At the DFT (r2SCAN) level, Y2AgGa3 (space group Fmmm) shows an Im ε_inter at ħω = 3 eV of 12 and an Im ε_inter at ħω = 5 eV of 9.3.
According to DFT (r2SCAN), Cu1 Ni1 Zn6 (space group I4/mmm) has a R at λ = 450 nm of 65 %, a R at λ = 550 nm of 64 %, a R at λ = 633 nm of 56 % and a R at λ = 650 nm of 56 %.